crystal & space group & functional & Cu 3d orbital occupancy per atom & mean energy of the filled copper 3d states measured from the valence band edge [eV] & Hg 5d orbital occupancy per atom & mean energy of the filled mercury 5d states measured from the valence band edge [eV] & Ni 3d orbital occupancy per atom & mean energy of the filled nickel 3d states measured from the valence band edge [eV] \\
\hline
CuHgNiF$_{6}$ & P4$_{2}$nm & r2SCAN+U & 9.1 & -3.17 & 9.9 & -4.14 & 8.1 & -2.03 \\